With dielectric-dependent range-separated hybrid r2SCAN, we obtain for freestanding 1T-SnS2 monolayer with one Pd adatom a thermodynamically stable charge state with the Fermi level at mid-gap of 0.00 e, a stable charge state, max. of 2 e and a lower limit of the stable charge-state range of 0.00 e.
Calculations on an In atom (bonded to 5 O; 3.78 Å from the defect) at an O vacancy (charge +2; the missing O was bonded to 2 In and 2 Zn; nearest metals In at 2.4 Å, Zn at 2.4 Å, In at 2.4 Å, Zn at 2.5 Å and Zn at 3.2 Å) in InGaZnO4 quenched into the amorphous state at 270 K ps⁻¹ with HSE06 on r2SCAN geometries (remark: such values missed their lab check, which had only other elements; a learned potential made the glass) yield a ¹¹⁵In quadrupolar coupling constant C_Q of 352 MHz.
With LAK + Boltzmann transport, we obtain for hcp Ru(10-10) with 7.6 nm⁻² of N, randomly deposited and then annealed (mean of 2 samples, cut with its top layer 0.78 Å above the next, 92 Å² surface cell) (remark: the same calculation in r2SCAN missed its lab check) a surface diffuseness 1 − p (0 = fully specular) of 0.740, a resistivity increase due to surface scattering times film thickness, per surface, for thick films, averaged over the direction of current flow of 5.00 μΩ cm nm, a (ρ − ρ_bulk)·d per surface of a thick film, current parallel to [1-210] of 6.58 μΩ cm nm and a (ρ − ρ_bulk)·d per surface of a thick film, current parallel to [0001] of 3.42 μΩ cm nm.
Calculations on the cleavage of the Si–O bond by aqueous NH2O⁻ in the Si(OSiH3)F2-OSiH3 cluster model of SiO2 (associative pathway, 3 additional explicit waters, etchant concentration 1 mol/L) with ωB97M-V/C-PCM//B3LYP-D4 (remark: this method missed its lab check) yield a ΔG(separated reactants → product complex) at 25 °C of -38.7 kJ mol⁻¹.
Calculations on a Si dangling bond (backed by three O) near the interface of SiO2 on Si0.5Ge0.5(001) strained to Si (3.6 Å into the amorphous SiO2 from interface 2, total charge 0, reaction: Si• + H2 → Si-H + H) with r2SCAN+rVV10 (remark: one path at one site in one model; the same calculation in HSE06 missed its lab check) yield a forward reaction barrier of 0.47 eV, a reverse reaction barrier of 0.08 eV and an energy of the final state relative to the initial state of 0.39 eV.
With r2SCAN+rVV10, we obtain for the reaction Hf(HCOO)3* + F* + HCOOH(g) → Hf(HCOO)4* + HF(g) at a top Hf atom (originally bonded to 5 F and 1 O) on amorphous HfO2 (6.7 F nm⁻²) (surface area of 1.19 nm² per cell) (remark: not checked against measurements; a state may be metastable; one patch of a glass that a learned potential made; the surface is metastable, as it has a lower form) a reaction energy for uptake of the ligand of 0.23 eV.
Calculations on the removal of one surface atom as SiCl2(g) on Si(111), with one H on each top Si atom, after adsorbing 1.7 HCl per nm² (1.15 nm² cell) with RPBE//r2SCAN+rVV10 (remark: not checked against measurements; a rebuilt layer, which a real surface needn't reach; an upper bound) yield a removal energy of the most easily removed site found, with surface species providing any ligands of 3.69 eV.
With DD-RSH-CAM, we obtain for Ir on W's site in 2H-WSe2 (P63/mmc) a minimum Ir–Se interatomic distance in charge state +1 of 2.44 Å, a displacement of Ir from the lattice site in charge state +1 of 0.29 Å, a minimum Ir–Se interatomic distance in charge state 0 of 2.45 Å, a displacement of Ir from the lattice site in charge state 0 of 0.30 Å, a minimum Ir–Se interatomic distance in charge state -1 of 2.40 Å and a displacement of Ir from the lattice site in charge state -1 of 0.64 Å.